Relaxed structures from a DFT study of an ordered monolayer of the carboxylic acid C5H10O2 (R-COOH → RCOO* + H*, R = butyl, H* on a surface anion) on bare rutile GeO2(110)

They can include metastable forms, forms that only their symmetry keeps from distorting, and reference structures, such as a clean host or a free molecule. Many lattices were held, and may come from another functional. Learned potentials proposed many of the starting structures, and made any amorphous part.

A slab (15 C, 32 Ge, 30 H and 70 O atoms), relaxed in rev-vdW-DF2 with the first 48 atoms held:
147
Lattice="1.0078 8.4022 0 -8.2938 1.6804 0 0 0 36" pbc="T T F"
O -4.149 0.84 1
O -1.823 2.521 1
O 0.502 4.201 1
O -5.466 7.562 1
Ge -2.986 1.681 2.067
Ge -0.66 3.361 2.067
Ge -6.629 6.722 2.067
Ge -4.303 8.402 2.067
O -6.456 1.584 2.163
O -4.131 3.264 2.163
O -7.81 3.457 2.162
O -1.805 4.944 2.163
O -5.484 5.137 2.162
O 0.52 6.625 2.163
O -3.159 6.818 2.162
O -0.833 8.498 2.162
Ge -0.002 0 2.459
Ge -5.97 3.361 2.459
Ge -3.645 5.041 2.459
Ge -1.319 6.722 2.459
O -1.823 2.52 3.44
O 0.502 4.2 3.44
O -5.466 7.561 3.44
O -3.141 9.242 3.44
O -0.002 0 4.256
O -5.971 3.361 4.256
O -3.645 5.041 4.256
O -1.32 6.722 4.256
Ge -1.824 2.52 5.282
Ge 0.501 4.2 5.282
Ge -5.467 7.561 5.282
Ge -3.141 9.242 5.282
O -2.272 0.692 5.391
O 0.053 2.372 5.391
O -3.701 2.668 5.39
O -1.375 4.349 5.39
O -5.915 5.733 5.391
O -3.59 7.413 5.391
O -7.344 7.71 5.39
O -5.018 9.39 5.39
Ge -7.133 2.52 5.512
Ge -4.808 4.201 5.512
Ge -2.482 5.881 5.512
Ge -0.157 7.562 5.512
O -5.971 3.36 6.677
O -3.645 5.041 6.677
O -1.32 6.721 6.677
O 1.006 8.402 6.677
O -4.158 0.86 7.307
O -1.836 2.529 7.311
O 0.492 4.212 7.293
O -5.48 7.579 7.295
Ge -2.991 1.689 8.537
Ge -0.671 3.366 8.518
Ge -6.635 6.727 8.511
O -3.194 6.871 8.538
Ge -4.307 8.409 8.512
Ge -0.014 0.012 8.615
O -6.433 1.553 8.6
O -4.109 3.229 8.596
Ge -5.978 3.373 8.636
O -7.843 3.507 8.552
O -1.779 4.912 8.583
Ge -3.651 5.054 8.627
O -5.523 5.185 8.553
O 0.539 6.592 8.601
Ge -1.334 6.73 8.644
O -0.875 8.545 8.556
O -1.813 2.51 9.8
O 0.494 4.187 9.755
O -5.448 7.556 9.76
O -3.134 9.229 9.787
O -0.072 0.086 10.496
O -5.995 3.404 10.543
O -3.656 5.095 10.49
O -1.399 6.782 10.547
O -7.377 7.753 11.577
Ge -4.192 0.886 11.693
Ge -7.17 2.544 11.729
Ge -1.846 2.563 11.741
O -3.715 2.692 11.689
Ge 0.487 4.248 11.658
O -1.367 4.373 11.73
O -5.951 5.76 11.654
Ge -5.505 7.583 11.676
Ge -0.184 7.593 11.742
O -5.062 9.408 11.677
O 0.039 2.426 11.846
Ge -4.789 4.272 11.777
Ge -2.541 5.886 11.828
O -2.322 0.737 11.879
O -3.637 7.488 11.87
O -7.278 10.068 12.946
O -5.983 3.37 13.025
O -3.691 5.077 12.975
O -1.29 6.707 13.006
H -5.471 2.655 13.515
O -7.627 6.122 13.639
O -5.768 7.487 13.648
O -4.517 1.221 13.702
O -1.977 2.757 13.72
H -1.741 7.341 13.734
H -0.318 0.729 13.849
C -6.726 6.838 14.21
O -0.484 1.417 14.807
C -1.344 2.359 14.753
O -2.286 8.072 14.809
C -3.134 8.998 14.773
H -3.108 4.5 15.408
H -1.476 5.098 15.612
H -0.092 6.821 15.614
H -6.301 2.504 15.657
C -6.833 6.978 15.702
H -6.748 9.147 15.671
H -4.668 3.155 15.846
C -4.783 0.995 16.085
C -1.687 2.996 16.075
C -2.222 4.421 16.062
H -7.48 6.177 16.086
H -5.828 6.851 16.134
C -7.398 8.358 16.085
C -5.368 2.397 16.239
H -4.565 8.644 16.26
H -2.427 2.319 16.544
H -0.793 2.914 16.715
H -3.023 9.208 16.869
H -4.022 6.361 16.985
H -2.383 6.99 17.144
H -7.19 4.18 17.398
C -2.547 4.856 17.493
H -0.205 0.613 17.613
H -5.566 4.853 17.643
C -3.095 6.274 17.575
C 0.769 6.837 17.601
H -0.822 8.321 17.567
C -5.656 2.677 17.719
H -3.27 4.145 17.932
C -6.255 4.058 17.966
H 0.137 6.025 18.002
C 0.184 8.192 17.996
H -6.335 1.9 18.109
H -1.637 4.771 18.116
H -6.531 8.382 18.069
H -4.719 2.568 18.296
H -3.318 6.573 18.612
H -6.482 4.219 19.032
H 0.106 8.297 19.09

A slab (15 C, 32 Ge, 30 H and 70 O atoms), relaxed in rev-vdW-DF2 with the first 48 atoms held:
147
Lattice="-10.6193 0 0 1.3176 -6.7217 0 0 0 36" pbc="T T F"
O -2.831 -5.881 1
O -0.506 -4.201 1
O -8.799 -2.521 1
O -6.474 -0.84 1
Ge -1.668 -5.041 2.067
Ge 0.657 -3.361 2.067
Ge -7.637 -1.68 2.067
Ge -5.311 0 2.067
O -0.524 -6.626 2.162
O -5.138 -5.138 2.163
O -8.818 -4.945 2.162
O -2.813 -3.458 2.163
O -6.492 -3.265 2.162
O -0.488 -1.777 2.163
O -4.167 -1.585 2.162
O -8.781 -0.097 2.163
Ge -6.978 -5.041 2.459
Ge -4.652 -3.361 2.459
Ge -2.327 -1.68 2.459
Ge -0.002 0 2.459
O -2.831 -5.882 3.44
O -0.506 -4.202 3.44
O -8.8 -2.521 3.44
O -6.474 -0.841 3.44
O -6.978 -5.041 4.256
O -4.653 -3.361 4.256
O -2.328 -1.68 4.256
O -0.002 0 4.256
Ge -2.832 -5.882 5.282
Ge -0.506 -4.202 5.282
Ge -8.8 -2.521 5.282
Ge -6.475 -0.841 5.282
O -0.955 -6.03 5.391
O -4.708 -5.734 5.39
O -9.249 -4.35 5.391
O -2.383 -4.053 5.39
O -6.923 -2.669 5.391
O -0.058 -2.373 5.39
O -4.598 -0.989 5.391
O -8.351 -0.692 5.39
Ge -8.141 -5.882 5.512
Ge -5.816 -4.201 5.512
Ge -3.49 -2.521 5.512
Ge -1.165 -0.841 5.512
O -6.978 -5.042 6.677
O -4.653 -3.361 6.677
O -2.328 -1.681 6.677
O -0.002 -0.001 6.677
O -2.828 -5.88 7.309
O -0.52 -4.195 7.308
O -8.807 -2.516 7.288
O -6.473 -0.835 7.292
Ge -3.996 -6.715 8.52
Ge -1.675 -5.04 8.536
Ge 0.655 -3.362 8.507
Ge -7.637 -1.679 8.508
Ge 1.317 -6.716 8.636
O -0.555 -6.583 8.582
O -5.107 -5.174 8.562
Ge -6.981 -5.039 8.625
O -8.855 -4.905 8.551
O -2.784 -3.493 8.594
Ge -4.66 -3.361 8.636
O -6.523 -3.217 8.555
O -0.465 -1.813 8.599
Ge -2.333 -1.675 8.626
O -4.197 -1.544 8.582
O -8.758 -0.141 8.567
O -8.806 -2.539 9.749
O -2.83 -5.887 9.794
O -0.501 -4.206 9.783
O -6.469 -0.825 9.755
O 1.303 -6.658 10.538
O -6.989 -5.032 10.482
O -4.661 -3.396 10.527
O -2.346 -1.656 10.541
O -6.925 -2.663 11.604
O -8.364 -0.687 11.615
Ge -2.842 -5.89 11.731
Ge -0.513 -4.177 11.687
O -2.391 -4.06 11.728
Ge -8.788 -2.503 11.662
Ge -3.527 -2.531 11.739
O -0.043 -2.34 11.7
O -4.613 -0.998 11.75
Ge -6.497 -0.85 11.672
Ge -1.153 -0.81 11.735
O -0.957 -6.008 11.797
Ge -8.099 -5.844 11.8
O -4.701 -5.77 11.798
O -9.282 -4.307 11.825
Ge -5.864 -4.227 11.798
O -6.984 -5.034 12.976
O -4.684 -3.334 12.984
O -2.3 -1.713 13.024
O -10.6 -0.028 13.01
H -1.76 -2.436 13.472
O -8.586 -2.358 13.636
O -6.691 -1.043 13.648
O -2.706 -6.084 13.664
O -0.737 -3.832 13.653
H 0.934 -6.123 13.756
H -4.309 -3.941 13.833
C -7.617 -1.736 14.208
C -3.209 -5.656 14.767
C -0.219 -4.269 14.768
O 0.499 -5.284 14.885
O -3.938 -4.634 14.914
C -7.59 -1.795 15.71
H -0.238 -2.397 15.752
H -4.529 -0.782 15.776
H -1.718 -6.6 15.938
H -6.436 -6.363 15.946
C -2.818 -6.487 15.969
C -0.604 -3.421 15.963
H -1.708 -3.342 15.963
H -8.107 -2.713 16.031
H -6.539 -1.852 16.037
H -9.307 -0.481 15.958
C -8.263 -0.55 16.316
C -3.285 -5.954 17.317
H -4.385 -5.852 17.316
H -9.611 -3.915 17.314
C -0.097 -3.913 17.311
H -0.395 -4.967 17.459
H -2.894 -4.932 17.468
C -8.238 -0.592 17.845
H -8.655 -6.038 18.167
H -7.108 -5.163 18.154
H -8.732 -1.517 18.193
H -7.19 -0.662 18.19
H -0.365 -2 18.289
H -4.567 -1.144 18.332
C -7.598 -6.098 18.474
H -1.725 -3.106 18.485
C -0.619 -3.061 18.469
H -3.058 -0.237 18.45
C -4.159 -0.125 18.477
H -7.566 -6.138 19.574
C -3.273 -6.303 19.838
C -0.062 -3.506 19.821
H -9.582 -3.424 19.841
H -4.37 -6.215 19.901
H -2.85 -5.3 20.014
H -0.318 -4.558 20.027
H -0.46 -2.896 20.646
H -4.259 -0.233 20.66

A slab (15 C, 32 Ge, 30 H and 70 O atoms), relaxed in rev-vdW-DF2 with the first 48 atoms held:
147
Lattice="-9.6114 8.4022 0 -4.6508 -3.3609 0 0 0 36" pbc="T T F"
O -6.474 -0.84 1
O -4.149 0.84 1
O -10.117 4.201 1
O -7.792 5.882 1
Ge -5.311 0 2.067
Ge -2.986 1.681 2.067
Ge -11.28 3.361 2.067
Ge -8.954 5.041 2.067
O -4.167 -1.585 2.162
O -1.841 0.096 2.162
O -6.456 1.584 2.163
O -10.135 1.776 2.162
O -4.131 3.264 2.163
O -7.81 3.457 2.162
O -12.424 4.944 2.163
O -10.099 6.625 2.163
Ge -2.327 -1.681 2.459
Ge -0.002 0 2.459
Ge -8.296 1.68 2.459
Ge -5.97 3.361 2.459
O -6.474 -0.841 3.44
O -4.149 0.84 3.44
O -10.117 4.2 3.44
O -7.792 5.881 3.44
O -2.328 -1.681 4.256
O -0.002 0 4.256
O -8.296 1.68 4.256
O -5.971 3.361 4.256
Ge -6.475 -0.841 5.282
Ge -4.149 0.84 5.282
Ge -10.118 4.201 5.282
Ge -7.792 5.881 5.282
O -4.598 -0.989 5.391
O -2.272 0.692 5.391
O -6.026 0.988 5.39
O -10.566 2.372 5.391
O -3.701 2.668 5.39
O -8.241 4.053 5.391
O -11.995 4.349 5.39
O -9.669 6.029 5.39
Ge -3.49 -2.521 5.512
Ge -1.165 -0.841 5.512
Ge -7.133 2.52 5.512
Ge -4.808 4.201 5.512
O -2.328 -1.681 6.677
O -0.002 -0.001 6.677
O -8.296 1.68 6.677
O -5.971 3.36 6.677
O -6.473 -0.837 7.297
O -4.155 0.842 7.3
O -10.124 4.214 7.295
O -7.798 5.88 7.299
Ge -5.313 0.004 8.523
Ge -2.989 1.682 8.506
Ge -11.282 3.362 8.506
Ge -8.958 5.041 8.526
Ge -2.331 -1.678 8.625
O -4.203 -1.539 8.571
Ge -0.004 0.004 8.646
O -1.869 0.139 8.572
O -6.433 1.541 8.589
O -10.163 1.823 8.552
O -4.097 3.226 8.569
Ge -5.971 3.366 8.615
O -7.847 3.495 8.575
O -12.404 4.908 8.582
O -10.069 6.589 8.588
Ge -8.303 1.681 8.654
O -6.482 -0.857 9.763
O -4.129 0.846 9.778
O -10.137 4.191 9.763
O -7.774 5.885 9.766
O -2.352 -1.66 10.505
O -5.964 3.389 10.475
O -4.664 -3.338 10.557
O -8.33 1.673 10.568
O -6.031 0.996 11.611
O -8.26 4.048 11.633
O -9.678 6.039 11.612
O -4.608 -0.984 11.698
Ge -6.468 -0.823 11.653
Ge -4.162 0.85 11.703
Ge -7.109 2.557 11.743
Ge -10.123 4.223 11.685
Ge -7.807 5.876 11.68
Ge -3.472 -2.505 11.793
Ge -1.195 -0.849 11.761
O -2.287 0.733 11.843
O -10.584 2.413 11.832
O -3.68 2.663 11.828
Ge -4.873 4.185 11.807
O -11.993 4.333 11.795
O -2.323 -1.674 12.969
O -6.002 3.339 12.961
O -9.608 8.353 12.993
O -8.304 1.69 13.05
H -7.825 0.999 13.566
O -8.027 5.738 13.639
O -6.31 -0.522 13.688
O -4.367 0.71 13.693
O -9.892 4.386 13.667
H -0.311 0.119 13.958
C -8.934 5.04 14.218
C -5.336 0.097 14.265
H -2.254 -1.586 14.416
O -0.783 0.144 15.421
H -7.308 1.755 15.371
O -2.263 -1.584 15.476
H -4.722 3.665 15.549
C -8.851 4.957 15.722
C -5.314 0.066 15.778
H -7.229 -0.895 15.896
H -8.491 3.931 15.936
H -6.936 5.926 15.883
H -4.69 -0.814 16.027
C -1.513 -0.66 16.035
H -4.777 0.963 16.13
H -9.881 5.002 16.116
H -8.293 7.005 16.168
C -7.539 1.216 16.309
H -9.627 1.868 16.342
C -6.703 -0.068 16.402
C -9.04 0.939 16.389
C -7.923 5.983 16.37
H -7.232 1.911 17.115
H -4.647 3.784 17.33
C -1.595 -0.658 17.545
H -6.602 -0.357 17.463
H -2.635 -0.391 17.817
H -5.444 -2.057 17.939
H -13.84 5.078 17.862
C -7.781 5.761 17.877
H -11.084 6.698 17.88
H -10.435 3.244 18.132
H -7.442 4.724 18.062
C -0.593 0.261 18.232
H -11.75 4.421 18.333
H -8.772 5.844 18.362
C -11.454 3.377 18.53
H -11.409 3.242 19.622
C -0.629 0.145 19.756
H -1.657 0.339 20.116
H -12.88 5.953 20.12
H -10.005 7.508 20.053
H -4.542 -1.208 20.173
C -4.307 -2.253 20.435
H -4.346 -2.34 21.531

A slab (10 C, 24 Ge, 20 H and 52 O atoms), relaxed in rev-vdW-DF2 with the first 36 atoms held:
106
Lattice="-8.2938 1.6804 0 1.3176 -6.7217 0 0 0 36" pbc="T T F"
O -0.506 -4.201 1
O -6.474 -0.84 1
O -4.149 0.84 1
Ge -1.668 -5.041 2.067
Ge 0.657 -3.361 2.067
Ge -5.311 0 2.067
O -5.138 -5.138 2.163
O -2.813 -3.458 2.163
O -6.492 -3.265 2.162
O -0.488 -1.777 2.163
O -4.167 -1.585 2.162
O -1.841 0.096 2.162
Ge -4.652 -3.361 2.459
Ge -2.327 -1.681 2.459
Ge -0.002 0 2.459
O -0.506 -4.202 3.44
O -6.474 -0.841 3.44
O -4.149 0.84 3.44
O -4.653 -3.361 4.256
O -2.328 -1.681 4.256
O -0.002 0 4.256
Ge -0.506 -4.202 5.282
Ge -6.475 -0.841 5.282
Ge -4.149 0.84 5.282
O -0.955 -6.03 5.391
O -2.383 -4.053 5.39
O -6.923 -2.669 5.391
O -0.058 -2.373 5.39
O -4.598 -0.989 5.391
O -6.026 0.988 5.39
Ge -5.816 -4.201 5.512
Ge -3.49 -2.521 5.512
Ge -1.165 -0.841 5.512
O -4.653 -3.361 6.677
O -2.328 -1.681 6.677
O -0.002 -0.001 6.677
O -0.497 -4.219 7.297
O -6.463 -0.853 7.297
O -4.137 0.823 7.305
O -5.097 -5.184 8.536
Ge -1.662 -5.053 8.516
O -0.456 -1.833 8.548
Ge -7.631 -1.688 8.515
Ge -5.308 -0.006 8.518
O -2.779 -3.507 8.566
Ge -4.647 -3.375 8.637
O -6.513 -3.228 8.586
Ge -2.317 -1.694 8.636
O -4.189 -1.554 8.612
O -1.868 0.122 8.593
Ge -8.285 1.668 8.621
O -2.84 -5.87 9.786
O -0.523 -4.201 9.761
O -6.473 -0.819 9.764
O -4.604 -3.458 10.539
O -2.294 -1.718 10.549
O -8.242 1.624 10.48
O -6.886 -2.699 11.584
O -0.934 -6.037 11.683
Ge -0.459 -4.232 11.674
Ge -3.474 -2.564 11.737
O -0.048 -2.409 11.67
O -4.593 -1.036 11.706
Ge -6.467 -0.881 11.681
Ge -4.123 0.8 11.695
Ge -5.829 -4.263 11.801
Ge -1.092 -0.841 11.775
O -2.338 -4.092 11.876
O -5.976 0.923 11.856
O -4.657 -3.349 13.004
O -2.329 -1.678 13.036
O 0.001 -0.016 12.969
H -2.85 -0.945 13.491
O -0.22 -4.116 13.649
H -4.177 -3.938 13.748
O -6.64 -1.09 13.655
O -3.873 0.464 13.657
C -7.549 -1.8 14.218
C -2.743 -5.569 14.747
O -3.488 -4.567 14.848
H -7.057 -4.099 15.393
H -3.819 -1.435 15.544
H -0.901 -6.103 15.598
H -5.606 -3.142 15.668
C -7.439 -1.979 15.707
C -3.272 0.643 15.928
C -6.649 -3.272 16.003
H -0.161 -3.73 16.128
H -6.928 -1.105 16.14
C -3.668 -0.763 16.407
H -1.657 -1.445 16.729
H -2.04 -5.356 16.753
H -4.635 -0.713 16.941
H -3.218 -3.411 17.11
H -7.781 0.928 17.199
C -2.587 -1.346 17.32
H -4.919 -4.94 17.4
C -6.674 -3.648 17.484
C -5.964 -4.977 17.745
H 0.571 -5.393 17.829
C -2.966 -2.7 17.912
H -6.205 -2.843 18.079
H -2.362 -0.629 18.131
H -2.14 -3.124 18.506
H -3.841 -2.614 18.577
H -5.966 -5.236 18.816

A slab (10 C, 24 Ge, 20 H and 52 O atoms), relaxed in rev-vdW-DF2 with the first 36 atoms held:
106
Lattice="6.9763 5.0413 0 -3.643 5.0413 0 0 0 36" pbc="T T F"
O 0.502 4.201 1
O 2.828 5.882 1
O 5.153 7.562 1
Ge -0.66 3.361 2.067
Ge 1.665 5.041 2.067
Ge 3.99 6.722 2.067
O 0.484 1.776 2.162
O 2.809 3.457 2.162
O -1.805 4.944 2.163
O 5.135 5.137 2.162
O 0.52 6.625 2.163
O 2.846 8.305 2.163
Ge 2.324 1.68 2.459
Ge 4.649 3.361 2.459
Ge 6.975 5.041 2.459
O 0.502 4.2 3.44
O 2.827 5.881 3.44
O 5.153 7.561 3.44
O 2.323 1.68 4.256
O 4.649 3.361 4.256
O 6.974 5.041 4.256
Ge 0.502 4.2 5.282
Ge 2.827 5.881 5.282
Ge 5.152 7.561 5.282
O 0.053 2.372 5.391
O 2.378 4.053 5.391
O -1.375 4.349 5.39
O 4.704 5.733 5.391
O 0.95 6.029 5.39
O 3.276 7.71 5.39
Ge 1.161 0.84 5.512
Ge 3.486 2.52 5.512
Ge 5.811 4.201 5.512
O 2.323 1.68 6.677
O 4.649 3.36 6.677
O 6.974 5.041 6.677
O -1.819 2.52 7.297
O 0.505 4.199 7.307
O 2.825 5.876 7.295
Ge -0.654 3.363 8.528
Ge 1.658 5.036 8.518
Ge 3.99 6.722 8.502
O 0.459 1.823 8.566
Ge 4.648 3.359 8.634
O 2.78 3.494 8.591
O -1.768 4.904 8.556
Ge -3.64 5.042 8.622
O 5.101 5.175 8.58
O 0.548 6.585 8.582
Ge -1.321 6.717 8.641
O 2.87 8.26 8.571
O -1.82 2.526 9.76
O 0.504 4.212 9.801
O 2.812 5.875 9.753
O -3.615 5.042 10.481
O -1.327 6.693 10.537
O 1.008 8.385 10.551
O 4.697 5.711 11.636
Ge 2.848 5.88 11.64
O 3.278 7.697 11.625
O 0.039 2.371 11.735
Ge 0.511 4.182 11.748
Ge -0.177 7.54 11.742
Ge 5.151 7.546 11.668
Ge 2.223 9.269 11.746
O 2.401 4.069 11.774
O -1.356 4.315 11.816
Ge -2.518 5.849 11.836
O 0.984 6.014 11.837
O 2.324 1.69 12.985
O 4.648 3.359 13.045
O 3.306 10.053 12.974
O 4.969 7.372 13.641
H 1.495 7.726 13.571
O 0.655 3.986 13.686
O 3.035 6.118 13.68
H -0.929 6.104 13.865
C 4.044 6.709 14.229
C 0.121 4.406 14.771
O -0.6 5.444 14.902
H 2.446 3.171 15.397
H 6.111 5.596 15.408
H 0.016 2.555 15.745
C 4.197 6.58 15.718
H 4.787 4.491 15.784
C 0.404 3.56 15.986
C 5.219 5.473 16.049
H 4.559 7.544 16.107
H 3.22 6.356 16.173
C 1.897 3.43 16.319
H 2.285 4.406 16.665
H -0.161 3.962 16.841
H 0.567 7.016 16.849
H 1.762 1.402 17.011
H -3.052 4.574 17.216
C 2.143 2.365 17.388
C 5.621 5.497 17.524
C -0.025 7.257 17.748
H 2.648 8.469 17.689
H -0.968 1.46 17.775
C 3.035 9.486 17.856
H 4.018 3.144 18.184
H 4.727 5.351 18.158
H 1.56 2.609 18.297
H 0.133 6.451 18.482
H 3.36 9.557 18.905

A slab (10 C, 24 Ge, 20 H and 52 O atoms), relaxed in rev-vdW-DF2 with the first 36 atoms held:
106
Lattice="-8.2938 1.6804 0 1.3176 -6.7217 0 0 0 36" pbc="T T F"
O -0.506 -4.201 1
O -6.474 -0.84 1
O -4.149 0.84 1
Ge -1.668 -5.041 2.067
Ge 0.657 -3.361 2.067
Ge -5.311 0 2.067
O -5.138 -5.138 2.163
O -2.813 -3.458 2.163
O -6.492 -3.265 2.162
O -0.488 -1.777 2.163
O -4.167 -1.585 2.162
O -1.841 0.096 2.162
Ge -4.652 -3.361 2.459
Ge -2.327 -1.681 2.459
Ge -0.002 0 2.459
O -0.506 -4.202 3.44
O -6.474 -0.841 3.44
O -4.149 0.84 3.44
O -4.653 -3.361 4.256
O -2.328 -1.681 4.256
O -0.002 0 4.256
Ge -0.506 -4.202 5.282
Ge -6.475 -0.841 5.282
Ge -4.149 0.84 5.282
O -0.955 -6.03 5.391
O -2.383 -4.053 5.39
O -6.923 -2.669 5.391
O -0.058 -2.373 5.39
O -4.598 -0.989 5.391
O -6.026 0.988 5.39
Ge -5.816 -4.201 5.512
Ge -3.49 -2.521 5.512
Ge -1.165 -0.841 5.512
O -4.653 -3.361 6.677
O -2.328 -1.681 6.677
O -0.002 -0.001 6.677
O -0.497 -4.219 7.296
O -6.463 -0.853 7.296
O -4.137 0.822 7.305
O -5.098 -5.184 8.535
Ge -1.663 -5.054 8.516
O -0.456 -1.832 8.546
Ge -7.632 -1.688 8.513
Ge -5.308 -0.005 8.518
O -2.779 -3.507 8.566
Ge -4.647 -3.375 8.637
O -6.513 -3.227 8.587
Ge -2.318 -1.695 8.637
O -4.189 -1.554 8.613
O -1.868 0.122 8.594
Ge -8.285 1.667 8.621
O -2.842 -5.87 9.786
O -0.523 -4.2 9.759
O -6.474 -0.818 9.763
O -4.603 -3.46 10.541
O -2.294 -1.719 10.549
O -8.24 1.622 10.48
O -6.886 -2.7 11.578
O -0.933 -6.039 11.676
Ge -0.46 -4.234 11.669
Ge -3.473 -2.565 11.739
O -0.049 -2.41 11.671
O -4.594 -1.037 11.706
Ge -6.468 -0.882 11.678
Ge -4.121 0.799 11.698
Ge -5.829 -4.262 11.802
Ge -1.092 -0.84 11.775
O -2.339 -4.093 11.873
O -5.975 0.921 11.865
O -4.659 -3.346 13.007
O -2.328 -1.682 13.036
O 0.001 -0.014 12.97
H -2.847 -0.955 13.5
O -0.225 -4.135 13.639
O -6.65 -1.101 13.65
O -3.859 0.461 13.656
H -4.191 -3.936 13.751
C -7.554 -1.823 14.208
C -2.831 -5.638 14.764
O -3.549 -4.62 14.859
H -0.146 -1.048 15.386
C -7.443 -1.993 15.7
H -6.634 -2.734 15.841
H -2.454 0.35 15.808
H -3.909 -0.613 16.007
H -6.212 -0.255 16.034
C -3.541 0.432 15.99
H -0.082 -4.132 16.063
C 0.038 -1.363 16.431
C -7.121 -0.708 16.461
H -0.894 -1.839 16.792
H -5.725 -4.656 16.89
H 0.852 -6.147 17.322
C -2.525 -5.592 17.311
C -7.926 1.538 17.289
H -3.598 -5.343 17.355
H -1.994 -4.622 17.351
H -6.888 -0.973 17.509
H -7.701 1.243 18.329
H -4.029 -0.674 18.479
H -2.4 0.006 18.48
C -3.469 0.279 18.525
C -2.448 -5.733 19.846
H -3.517 -5.478 19.925
H -1.876 -4.794 19.926
H -3.504 0.362 20.712

A slab (24 Ge and 48 O atoms), relaxed in rev-vdW-DF2 with the first 36 atoms held:
72
Lattice="-8.2938 1.6804 0 1.3176 -6.7217 0 0 0 36" pbc="T T F"
O -0.506 -4.201 1
O -6.474 -0.84 1
O -4.149 0.84 1
Ge -1.668 -5.041 2.067
Ge 0.657 -3.361 2.067
Ge -5.311 0 2.067
O -5.138 -5.138 2.163
O -2.813 -3.458 2.163
O -6.492 -3.265 2.162
O -0.488 -1.777 2.163
O -4.167 -1.585 2.162
O -1.841 0.096 2.162
Ge -4.652 -3.361 2.459
Ge -2.327 -1.681 2.459
Ge -0.002 0 2.459
O -0.506 -4.202 3.44
O -6.474 -0.841 3.44
O -4.149 0.84 3.44
O -4.653 -3.361 4.256
O -2.328 -1.681 4.256
O -0.002 0 4.256
Ge -0.506 -4.202 5.282
Ge -6.475 -0.841 5.282
Ge -4.149 0.84 5.282
O -0.955 -6.03 5.391
O -2.383 -4.053 5.39
O -6.923 -2.669 5.391
O -0.058 -2.373 5.39
O -4.598 -0.989 5.391
O -6.026 0.988 5.39
Ge -5.816 -4.201 5.512
Ge -3.49 -2.521 5.512
Ge -1.165 -0.841 5.512
O -4.653 -3.361 6.677
O -2.328 -1.681 6.677
O -0.002 -0.001 6.677
O -2.834 -5.879 7.279
O -0.509 -4.198 7.278
O -6.477 -0.838 7.278
Ge -1.671 -5.04 8.454
Ge 0.655 -3.36 8.454
Ge -5.313 0.001 8.454
O -5.104 -5.187 8.581
O -2.778 -3.506 8.582
O -6.531 -3.212 8.572
O -0.453 -1.826 8.582
O -4.205 -1.532 8.572
O -1.88 0.149 8.57
Ge 1.313 -6.719 8.694
Ge -4.656 -3.358 8.694
Ge -2.33 -1.677 8.694
O -0.505 -4.203 9.731
O -6.473 -0.842 9.731
O -4.148 0.839 9.731
O 1.305 -6.707 10.561
O -4.663 -3.345 10.561
O -2.338 -1.665 10.561
Ge -2.837 -5.874 11.545
Ge -0.511 -4.194 11.544
Ge -6.48 -0.832 11.545
O -2.354 -4.092 11.843
O -0.029 -2.412 11.843
O -5.998 0.95 11.843
O -0.997 -5.971 11.875
O -6.965 -2.61 11.874
O -4.64 -0.929 11.875
Ge -5.822 -4.192 11.952
Ge -3.496 -2.513 11.952
Ge -1.17 -0.833 11.952
O -4.65 -3.363 13.043
O -2.325 -1.683 13.042
O 0 -0.003 13.043

A slab (5 C, 16 Ge, 10 H and 34 O atoms), relaxed in rev-vdW-DF2 with the first 24 atoms held:
65
Lattice="4.6508 3.3609 0 -3.643 5.0413 0 0 0 36" pbc="T T F"
O 0.502 4.201 1
O 2.828 5.882 1
Ge -0.661 3.361 2.067
Ge 1.665 5.041 2.067
O 0.484 1.776 2.162
O 2.809 3.457 2.162
O -1.805 4.944 2.163
O 0.52 6.625 2.163
Ge 2.324 1.68 2.459
Ge 4.649 3.361 2.459
O 0.502 4.2 3.44
O 2.827 5.881 3.44
O 2.323 1.68 4.256
O 4.649 3.361 4.256
Ge 0.501 4.2 5.282
Ge 2.827 5.881 5.282
O 0.053 2.372 5.391
O 2.378 4.053 5.391
O -1.375 4.349 5.39
O 0.95 6.029 5.39
Ge 1.161 0.84 5.512
Ge 3.486 2.52 5.512
O 2.323 1.68 6.677
O 4.649 3.36 6.677
O -1.823 2.527 7.295
O 0.494 4.202 7.302
Ge -0.663 3.362 8.525
Ge 1.663 5.042 8.504
Ge 2.323 1.685 8.617
O 0.448 1.816 8.58
O 2.781 3.503 8.555
O -1.783 4.903 8.592
O 0.552 6.588 8.571
Ge 4.642 3.361 8.653
O 0.521 4.208 9.776
O 2.813 5.866 9.761
O 2.33 1.709 10.479
O 4.612 3.359 10.575
O -1.384 4.351 11.614
Ge 1.192 0.869 11.748
O 0.038 2.368 11.66
Ge -1.818 2.532 11.658
Ge 0.49 4.203 11.698
Ge 3.43 2.498 11.81
O 2.369 4.091 11.849
O 0.973 6.02 11.827
O -1.346 6.697 12.961
O -0.004 0.01 13.064
H 1.471 7.739 13.611
O -1.62 2.771 13.69
O 0.287 4.059 13.657
C -0.609 3.353 14.244
H 2.239 3.618 14.985
H 0.893 1.481 15.294
H -0.205 6.502 15.349
C -0.428 3.158 15.726
C 0.844 2.319 16.013
C 2.155 3.107 15.956
H -1.324 2.657 16.117
H -0.333 4.148 16.204
C -0.27 7.245 16.161
H 0.665 7.831 16.163
H 2.13 3.894 16.733
H 0.727 1.872 17.017
H -0.322 6.706 17.123
